Q: What does DFT (LDA) give for Ag (-1.5% biaxial strain parallel to (111)) (remark: doubtful: the k-mesh, or the interpolation on it, may be too coarse)?
A: The energy relative to the unstrained cell is 5.796 meV/atom and the mean in-plane stress, positive in tension is -3.998 GPa.

Q: What does PET-MAD-S 1.6 (machine-learned potential) give for Sn₄InNi₂Au in P3̄m1 (biaxially strained by +1% in the (112̄0) plane, cell otherwise fixed)?
A: The energy relative to the unstrained cell is 2.385 meV/atom and the mean in-plane stress, positive in tension is 1.784 GPa.